DFT results

PBEsol run on a 4-atom Ru cluster on hydroxylated monoclinic HfO2(-111), with 2.3 terminal OH and 2.3 bridging OH per nm², lowest form found, unreacted with the surface (remark: the same calculation in r2SCAN+rVV10 missed its lab check; the intact adatom is only metastable; rests on an intact structure that is metastable against reacting with the surface) finished: Eb = [n E_adatom/slab − E_cluster/slab − (n − 1) E_slab]/n = 1.47 eV, single-atom removal energy, referenced to an isolated adatom on the surface = 2.94 eV
HSE06 run on 3C-SiC, zinc at the silicon position, 3C polytype, charge +1, spin 3/2, about Td symmetry, nucleus: Si with 4 C at 1.88 to 1.89 Å, 3.46 Å from the atom with the most spin, mean of 12 alike (remark: the isotropic part lacks core polarization) finished: ²⁹Si principal hyperfine coupling constant (smallest in magnitude) = 1.40 MHz, ²⁹Si principal hyperfine coupling constant (intermediate in magnitude) = 1.64 MHz, largest-magnitude principal value of the ²⁹Si hyperfine tensor = 1.74 MHz
HISS run on alpha-quartz SiO2 (#154), pair made of zirconium at the silicon position and zirconium at the silicon position, M_tot = 0 μ_B at q = 0, M_tot = 1 μ_B at q = -1, metastable state at q = -1 (remark: the same atoms are lower as another defect; the pair isn't bound at some charges; one vibration describes it poorly; such barriers missed their lab check, and real ones can be far lower) finished: classical electron-capture energy barrier from the crossing of the configuration-coordinate curves, initial charge 0 = 0.09 eV, non-radiative electron-capture barrier by Marcus theory, starting from charge state 0 = 0.06 eV
r²SCAN ΔSCF on r²SCAN+rVV10 geometries run on clean Ir(111), Se atom (bonded to 2 H, and to Ir of the surface) of intact adsorbed H2Se, θ = 0.98 nm⁻² (remark: its lab check passed, but had no case like this; its calibration, in a metal, may not carry over; at best metastable, as a reacted form is lower) finished: Se 3d5/2 core-level binding energy (CLBE, Fermi-level reference, aligned to one measured peak) = 56.19 eV
DD-PBE0 on HSE06 geometries run on corundum (Al2O3), platinum interstitial defect, charge +1, spin 1/2, about C1 symmetry, nucleus: Pt with 5 O at 2.02 to 2.31 Å and 1 Al at 2.19 Å, part of the defect and with the most spin (remark: transition-metal guests' couplings missed their lab check; the orbital term is left out, and may be large) finished: anisotropic ¹⁹⁵Pt hyperfine coupling constant b (A∥ = a + 2b) = -303 MHz
optB88-vdW//rev-vdW-DF2 run on Mo((CH3)3CN)2Cl2 adsorbed on Mo(110) precovered with 5.7 CH3 per nm², slab cell with a surface area of 1.75 nm² (remark: the same calculation in rev-vdW-DF2 missed its lab check on clean surfaces; a ligand has nearly left the adsorbed molecule; an adsorbed state may be short-lived; it may split as it lands) finished: coverage-induced change in adsorption energy from the clean surface (positive if weaker) = 2.74 eV
harmonic transition-state theory on rev-vdW-DF2 run on the reaction Rh(C2H4)(acac)* → Rh(C2H4)* + acac* on Rh(100), acac: acetylacetonate (remark: this method missed its lab check on barriers) finished: log10 of the rate constant of the forward reaction in s⁻¹ at 200 °C = 8.1, log10 of the rate constant of the forward reaction in s⁻¹ at 300 °C = 9.0, log10 of the rate constant of the forward reaction in s⁻¹ at 400 °C = 9.6, log₁₀(k_−1/s⁻¹), reverse step, per site with θ = 1 for each reacting adsorbate, T = 300 °C = 9.9
r²SCAN run on α-quartz GeO2 (#152), silicon at the germanium position, charge 0, C2 symmetry, local vibrational mode: the 6th highest of 10, in a phonon gap (remark: its lab check passed, but had no case like this) finished: Δω_harm (²⁸Si→³⁰Si at defect Si) = -7.7 1/cm
r²SCAN run on amorphous InGaZnO_x (In/Ga/Zn molar ratio 2/3/1), In atom (bonded to 5 O; to 6 O without the defect; 3.01 Å from the defect) at interstitial H (charge -1; as a hydroxyl; nearest metals Ga at 2.3 Å, Ga at 2.4 Å, In at 2.7 Å, In at 2.8 Å and In at 3.0 Å) (remark: not checked against measurements; a learned potential made the glass; metals trap two of the electrons, and in HSE06 such forms are almost never as stable as charge +1; includes a lasting rearrangement of the glass; without the cell's charged background, about 0.2 eV higher per unit of positive charge; with the core hole its sign may differ) finished: In 1s BE shift (initial state only) vs. mean In BE of the defect-free film = 0.43 eV, defect-induced initial-state shift in the In 1s binding energy of the same atom = 0.69 eV
rev-vdW-DF2 run on trimethyl(methylcyclopentadienyl)platinum on clean ruthenium (0001), undissociated, 0.99 molecules/nm² (remark: the same calculation in r2SCAN+rVV10 missed its lab check; partly dissociated, with a bond stretched by over 18%; at best metastable, as a reacted form is lower in r2SCAN+rVV10) finished: energy of adsorption, negative when adsorption is favorable = -2.20 eV
RPBE//rev-vdW-DF2 run on AlF2(a) → AlF(a) + F(a) on the Al-terminated (100) face of NiAl (remark: this method puts whole depositions too far uphill) finished: ΔE_rxn (species adsorbed separately) = -0.51 eV
r²SCAN+rVV10 run on a free-standing (111) film of 5 cation layers cut from non-polar orthorhombic (Pbcn) ZrO2, indexed on a 5.0 × 5.6 × 5.2 Å cell, with 1 HF taken up on each face per 48 Å² cell (remark: not checked against measurements; the Pbcn crystal isn't quite a minimum; it may have no barrier to the lower form; sensitive to the arrangement of H; only metastable) finished: bond length averaged over cation layer 1 counting inward from the surface with the higher vacuum level E_vac = 2.123 Å, bond length averaged over cation layer 2 counting inward from the surface with the higher vacuum level E_vac = 2.127 Å, bond length averaged over cation layer 3 counting inward from the surface with the higher vacuum level E_vac = 2.121 Å, bond length averaged over cation layer 4 counting inward from the surface with the higher vacuum level E_vac = 2.105 Å, bond length averaged over cation layer 5 counting inward from the surface with the higher vacuum level E_vac = 2.086 Å
HSE06 ΔSCF on r²SCAN+rVV10 geometries run on TiO2(110) (rutile, clean surface), C atom (in C2H6N; bonded to 3 H and N; one of 2 alike) of the adsorbed product of the step Hf(NMe2)4 → Hf(NMe2)3* + NMe2*, θ = 0.87 nm⁻² (remark: not checked against measurements; the product may have lower forms) finished: C 1s core-level shift (CLS) vs. C bonded to 3 H and N in gas-phase TDMAH, averaged over 8 such atoms = 0.32 eV
HSE06 on r²SCAN geometries run on amorphous In-Ga oxide (In:Ga = 1:1), O atom (of a hydroxyl; neighbours In at 2.16 Å (which has 5 O), In at 2.36 Å (6 O); H at 0.976 Å; 0.98 Å from the defect) at interstitial H (charge +1; as a hydroxyl; nearest metals In at 2.6 Å, In at 2.6 Å, In at 3.0 Å, In at 3.4 Å and In at 3.4 Å) (remark: such values missed their lab check; a learned potential made the glass) finished: ¹⁷O C_Q = -6.32 MHz, quadrupolar asymmetry parameter ηQ = 0.65
r²SCAN run on Mo(110)/amorphous Al2O3/Mo(110) with an excess of 6.2 O atoms nm⁻², Mo atom (bonded to 1 O at 2.06 Å and 9 Mo at 2.59 to 3.24 Å; 4.3 Å from the defect's centre; in the electrode's outer plane) at N on O's site (1.0 Å outside the electrode's outer plane) in a stack (remark: one small model of the interface; the stack has a lower, rebuilt form; includes a wider rearrangement of the stack; atoms move off their sites) finished: Mo Bader charge (ground state) = 0.27 e
LAK on r²SCAN geometries run on amorphous In-Ga-Zn oxide (In:Ga:Zn = 4:1:1), In atom (with a share of the trapped electrons; neighbours O at 2.17, 2.20, 2.23 and 2.37 Å; nearest metal In at 2.81 Å; 2.63 Å from the defect) at interstitial H (charge -1; as a hydroxyl; nearest metals In at 2.6 Å, In at 2.6 Å, In at 2.7 Å, Ga at 3.1 Å and In at 3.1 Å) (remark: such values missed their lab check, which had only other elements; a learned potential made the glass; metals trap two of the electrons, and in HSE06 such forms are almost never as stable as charge +1; includes a lasting rearrangement of the glass) finished: ¹¹⁵In quadrupolar coupling constant C_Q = -277 MHz, quadrupolar asymmetry parameter ηQ = 0.68
ωB97M-V//ωB97X-D3(BJ) run on gas-phase dissociation Si(OMe)3(Me-amd) → Si(OMe)3 + Me-amd, Me-amd: N,N'-dimethylacetamidinato (remark: not checked against measurements) finished: bond dissociation energy at 0 K = 4.51 eV
r²SCAN molecular dynamics run on clean Si(100)-p(2×2) with buckled dimers, one impact of a neutral 50 eV Ne atom, normally incident on a substrate at 0 K, aimed 0.1 Å off the outermost silicon atom, along a line 0.10 Å from top-layer silicon and 1.82 Å from silicon 1.4 Å beneath the top (remark: the pseudopotentials make the closest collision's repulsion too low; the slab is thin for this impact; one trajectory, not a mean) finished: max. Ne depth relative to the highest host atom (positive below, negative above) = -0.70 Å
r²SCAN run on amorphous Ga-Zn-O with Ga:Zn = 2:1, Zn atom (bonded to 4 O; 3.98 Å from the defect) at an O vacancy (charge +2; the missing O was bonded to 3 Ga; nearest metals Ga at 1.9 Å, Ga at 1.9 Å, Ga at 2.1 Å, Ga at 3.2 Å and Zn at 3.5 Å) (remark: not checked against measurements; a learned potential made the glass; includes a lasting rearrangement of the glass; without the cell's charged background, about 0.2 eV higher per unit of positive charge; with the core hole its sign may differ) finished: Zn 1s BE shift (initial state only) vs. mean Zn BE of the defect-free film = 0.10 eV, defect-induced initial-state shift in the Zn 1s binding energy of the same atom = 0.31 eV
r²SCAN + harmonic transition-state theory run on near-interface Ge dangling bond with three O back-bonds at GeO2/Ge(001), 3.7 Å into the amorphous GeO2 from interface 2, total charge 0, reaction: Ge• + H2O → Ge-OH + H (remark: one path at one site in one model; the released atom ends up bonded, not free; the reactants have a lower arrangement; only H's modes are counted; no tunnelling; not checked against measurements) finished: hydrogen-to-deuterium isotope effect on the forward reaction rate at 125 °C = 5.2, hydrogen-to-deuterium isotope effect on the forward reaction rate at 400 °C = 2.8
LC-ωPBE-D3(BJ)/SMD//B3LYP-D4 run on aqueous cleavage of the Si-As bond of SiF3-AsH2 (a cluster model of arsenic-doped silicon) by HF, 1 M etchant, 3 more waters treated explicitly, associative channel (remark: this method missed its lab check; the change with temperature is unreliable) finished: log₁₀(k_TST/s⁻¹) per bond (80 °C, [etchant] = 1 M) = 5.0
LAK on r²SCAN geometries run on amorphous In-Zn oxide (In:Zn = 1:2), In atom (bonded to 6 O at 2.06 to 2.61 Å), defect-free, quenched sample 6 (remark: such values missed their lab check, which had only other elements; a learned potential made the glass) finished: ¹¹⁵In quadrupolar coupling constant C_Q = -225 MHz
ωB97X-D3(BJ) run on gaseous ZnH2 finished: net dipole moment = 0.00 D